Computed values

[DFT-HSE06] Li3Lu2ScPt3Si3 (space group Imm2): V/N = 15 Å3/atom
[DFT-PBEsol] Al2AsSb (space group R3m), +1% uniaxial strain along [0001]: V/N = 26 Å3/atom